Calculated properties

Formula  Symmetry  Case  Theory  Result
monoclinic Al3Gd2Pd  P2_1/m, monoclinic  (201) facet  DFT-r2SCAN  work function 3.41 eV
SrUO3  Pnma  (001) surface  DFT-r2SCAN  surface energy 0.77 J/m2
triclinic SbSe4Te  P-1, triclinic  -  r2SCAN+rVV10  share of the equilibrium shape on its main form of face 45 %; flatness of the equilibrium shape 1.54; sphericity of the equilibrium shape 0.84
Pd4Cu5Al  P4/mmm  -  DFT-r2SCAN  volume 13.0 Å³/atom
B19 IrMo  Pmma, orthorhombic  -  DFT-r2SCAN  bulk modulus 332 GPa
monoclinic I5PSr4  C2/m, monoclinic  -  DD-RSH-CAM with spin-orbit coupling  calculated band gap 3.73 eV
rhombohedral Bi3S6Sc  R-3, rhombohedral  (11-20) facet  r2SCAN+rVV10  semilocal electron affinity 3.68 eV; semilocal ionisation energy 5.60 eV
WC-type NbN  P-6m2  dilute Be solute  DFT-r2SCAN  heat of solution of Be on N's site 4.07 eV; heat of solution of Be on N's site at saturation 4.66 eV; change of volume by one atom of Be on N's site 4.8 Å³